| Formula | Case | Theory | Remark | Transition level above valence band of 4H-SiC (-1/-2) [eV] |
|---|---|---|---|---|
| a Si vacancy with added 2 H near the interface of SiO2 on 4H-SiC(11-20) | 2.3 Å into the 4H-SiC from interface 1 | TASK | one site in one model; the same calculation in HSE06 missed its lab check | 2.01 |